DFT results

Crystal & Space group & Method & Electron effective mass [electron masses] \\
\hline
Na$_{2}$KCsC$_{4}$ & Pmm2, No. 25 & PBEsol & 1.03 \\